First-principles data

Task: estimate the DD-r²SCANH result for K3TaSeTe3 [R3m] (+0.8% strain applied along the [1-100] axis).
Answer: calculated energy band gap 2.76 eV